First-principles data

We ran harmonic transition-state theory on RPBE//rev-vdW-DF2 on the dissociation of SiH$_{2}$Cl$_{2}$* into SiHCl$_{2}$* and H* on the Si-terminated TiSi(210) surface (lattice parameters b < c < a) (remark: it probably has a faster way to split) and found that its decadic logarithm of the forward rate coefficient in s⁻¹ at 200 °C is 13.0, its decadic logarithm of the forward rate coefficient in s⁻¹ at 300 °C is 13.0, its decadic logarithm of the forward rate coefficient in s⁻¹ at 400 °C is 13.0, its log₁₀(k_−1/s⁻¹), reverse step, per site with θ = 1 for each reacting adsorbate, T = 300 °C is 11.5 and its log₁₀ of the surface reaction probability per collision from the gas phase at 300 °C is -1.0.

We ran harmonic transition-state theory on optB88-vdW//rev-vdW-DF2 on H abstraction from adsorbed cyclo[CH(SiH)CHCHCHCH] giving adsorbed cyclo[CH(Si)CHCHCHCH] and adsorbed H on Ni-terminated δ-Ni$_{2}$Si(100) (b < a < c setting) (remark: the same calculation in rev-vdW-DF2 missed its lab check on barriers) and found that its decadic logarithm of the forward rate coefficient in s⁻¹ at 200 °C is 12.9, its decadic logarithm of the forward rate coefficient in s⁻¹ at 300 °C is 13.0, its decadic logarithm of the forward rate coefficient in s⁻¹ at 400 °C is 13.1 and its log₁₀(k_−1/s⁻¹), reverse step, per site with θ = 1 for each reacting adsorbate, T = 300 °C is 11.5.

When CH$_{3}$C(CH)OH(a) → CH$_{3}$C(C)OH(a) + H(a) on the Rh(111) facet is calculated with harmonic transition-state theory on optB88-vdW//rev-vdW-DF2 (remark: the same calculation in rev-vdW-DF2 missed its lab check on barriers), the decadic logarithm of the forward rate coefficient in s⁻¹ at 200 °C is 12.6, the decadic logarithm of the forward rate coefficient in s⁻¹ at 300 °C is 12.8, the decadic logarithm of the forward rate coefficient in s⁻¹ at 400 °C is 13.0 and the log₁₀(k_−1/s⁻¹), reverse step, per site with θ = 1 for each reacting adsorbate, T = 300 °C is 7.1.

We ran harmonic transition-state theory on RPBE//rev-vdW-DF2 on *Ru(C$_{6}$H$_{6}$) → *Ru + *C$_{6}$H$_{6}$ on Ru(10-15) and found that its decadic logarithm of the forward rate coefficient in s⁻¹ at 200 °C is 0.7, its decadic logarithm of the forward rate coefficient in s⁻¹ at 300 °C is 2.7, its decadic logarithm of the forward rate coefficient in s⁻¹ at 400 °C is 4.1 and its log₁₀(k_−1/s⁻¹), reverse step, per site with θ = 1 for each reacting adsorbate, T = 300 °C is 5.2.

We ran harmonic transition-state theory on rev-vdW-DF2 on NH$_{2}$CH$_{2}$CH$_{2}$NH(a) → NH$_{2}$CH$_{2}$CH$_{2}$N(a) + H(a) on NiAl(110)-Al/Ni (remark: this method missed its lab check on barriers) and found that its decadic logarithm of the forward rate coefficient in s⁻¹ at 200 °C is 4.7, its decadic logarithm of the forward rate coefficient in s⁻¹ at 300 °C is 6.2, its decadic logarithm of the forward rate coefficient in s⁻¹ at 400 °C is 7.3 and its log₁₀(k_−1/s⁻¹), reverse step, per site with θ = 1 for each reacting adsorbate, T = 300 °C is 2.9.

When the reaction AlH2(Cp)* → AlH2* + (Cp)* on Al/Sc-terminated Al3Sc(111) is calculated with harmonic transition-state theory on optB88-vdW//rev-vdW-DF2 (remark: the same calculation in rev-vdW-DF2 missed its lab check on barriers), the decadic logarithm of the forward rate coefficient in s⁻¹ at 200 °C is 11.3, the decadic logarithm of the forward rate coefficient in s⁻¹ at 300 °C is 11.6, the decadic logarithm of the forward rate coefficient in s⁻¹ at 400 °C is 11.8, the log₁₀(k_−1/s⁻¹), reverse step, per site with θ = 1 for each reacting adsorbate, T = 300 °C is 3.6 and the log₁₀ of the surface reaction probability per collision from the gas phase at 300 °C is 0.0.

We ran harmonic transition-state theory on RPBE//rev-vdW-DF2 on the reaction N2H4* → 2 NH2* on Ir(111) precovered with 3.9 NH per nm² (1.03 nm² cell) (remark: the layer has a lower arrangement that the search missed; the search may have missed a lower arrangement of the layer) and found that its decadic logarithm of the forward rate coefficient in s⁻¹ at 200 °C is 6.6, its decadic logarithm of the forward rate coefficient in s⁻¹ at 300 °C is 7.5, its decadic logarithm of the forward rate coefficient in s⁻¹ at 400 °C is 8.2 and its log₁₀(k_−1/s⁻¹), reverse step, per site with θ = 1 for each reacting adsorbate, T = 300 °C is 3.2.

When decomposition of adsorbed C$_{2}$H$_{5}$ to adsorbed CH$_{3}$ and adsorbed CH$_{2}$ on the Ni(111) surface is calculated with harmonic transition-state theory on r2SCAN+rVV10//rev-vdW-DF2 (remark: the same calculation in rev-vdW-DF2 missed its lab check on barriers), the decadic logarithm of the forward rate coefficient in s⁻¹ at 200 °C is 2.6, the decadic logarithm of the forward rate coefficient in s⁻¹ at 300 °C is 4.5, the decadic logarithm of the forward rate coefficient in s⁻¹ at 400 °C is 5.9 and the log₁₀(k_−1/s⁻¹), reverse step, per site with θ = 1 for each reacting adsorbate, T = 300 °C is 4.0.

We ran harmonic transition-state theory on rev-vdW-DF2 on the AlCl* → Al* + Cl* step on the (110) surface of IrAl with mixed Al/Ir termination (remark: this method missed its lab check on barriers) and found that its decadic logarithm of the forward rate coefficient in s⁻¹ at 200 °C is 0.3, its decadic logarithm of the forward rate coefficient in s⁻¹ at 300 °C is 2.4, its decadic logarithm of the forward rate coefficient in s⁻¹ at 400 °C is 3.9, its log₁₀(k_−1/s⁻¹), reverse step, per site with θ = 1 for each reacting adsorbate, T = 300 °C is 11.5 and its log₁₀ of the surface reaction probability per collision from the gas phase at 300 °C is 0.0.

When decomposition of adsorbed CH$_{3}$C(CH$_{3}$)NC(CH$_{3}$)(O)O to adsorbed CH$_{3}$C(CH$_{3}$)N and adsorbed CH$_{3}$C(O)O on the Cu(111) surface is calculated with harmonic transition-state theory on RPBE//rev-vdW-DF2, the decadic logarithm of the forward rate coefficient in s⁻¹ at 200 °C is 10.5, the decadic logarithm of the forward rate coefficient in s⁻¹ at 300 °C is 10.9, the decadic logarithm of the forward rate coefficient in s⁻¹ at 400 °C is 11.1 and the log₁₀(k_−1/s⁻¹), reverse step, per site with θ = 1 for each reacting adsorbate, T = 300 °C is -5.8.

When COOH(a) → CO$_{2}$(a) + H(a) on the Si-terminated (111) face of TiSi$_{2}$, Strukturbericht C54 is calculated with harmonic transition-state theory on r2SCAN+rVV10//rev-vdW-DF2 (remark: the same calculation in rev-vdW-DF2 missed its lab check on barriers), the decadic logarithm of the forward rate coefficient in s⁻¹ at 200 °C is 5.4, the decadic logarithm of the forward rate coefficient in s⁻¹ at 300 °C is 6.8, the decadic logarithm of the forward rate coefficient in s⁻¹ at 400 °C is 7.8 and the log₁₀(k_−1/s⁻¹), reverse step, per site with θ = 1 for each reacting adsorbate, T = 300 °C is 1.7.

We ran harmonic transition-state theory on RPBE//rev-vdW-DF2 on CH$_{3}$CH$_{2}$CH$_{3}$(ads) → CH$_{3}$CH$_{2}$CH$_{2}$(ads) + H(ads) on Si-terminated PtSi(011) (axes b < a < c) (remark: the reactant is unbound in this method, so this means little) and found that its decadic logarithm of the forward rate coefficient in s⁻¹ at 200 °C is -2.5, its decadic logarithm of the forward rate coefficient in s⁻¹ at 300 °C is -0.1 and its decadic logarithm of the forward rate coefficient in s⁻¹ at 400 °C is 1.6.